Simulation summary

According to r2SCAN-D4/SMD//B3LYP-D4, the aqueous cleavage of the Hf-O bond of Hf(OH)2F-OHf(OH)3 (a cluster model of HfO2) by H3PO4 (3 further explicit waters, etchant at 1 mol/L, an alternative to the lowest path found, a path on which the metal first binds the new group) (remark: this method missed its lab check; the metal has fewer neighbors than in many solids, so may react far more easily than its film; the metal may hold too few waters; ωB97M-V's barriers on metals are below measured ones; forms with a further bridge, which can be much lower, were left out) has an effective activation Gibbs energy at 25 °C (maximum rise above the lowest preceding minimum, reactants included) of 46.9 kJ/mol.

According to r2SCAN+rVV10, the band of the bend of OH bonded to Hf (one mode per cell) at the reacting site before the step O-Hf(C5H5)(NMe2)(OH)* + H2O → O-Hf(C5H5)(OH)2* + HNMe2 (earlier: HfCp(NMe2)3 binds at O-H and loses NMe2 as HNMe2, then H2O replaces the grafted group's NMe2 with OH, releasing HNMe2) on hydroxylated (101) face of α-cristobalite SiO2 with 4.9 OH nm⁻² present as single silanols (cell area 1.6 nm²) (remark: not checked against measurements; less sure, as it couples to atoms that were held) has an IR intensity per cell with the field normal to the surface of 9.0 km/mol.